A neutral Y atom on Ga's site in H/GaN(000$\bar{1}$) (three out of four top-layer atoms carry H, 1.05 nm² simulation cell) was studied in r²SCAN+rVV10 (remark: this method missed its lab check; includes a rearrangement of the surface), where its segregation energy from the sixth atomic layer to the fourth atomic layer (negative if favourable) equals -0.25 eV.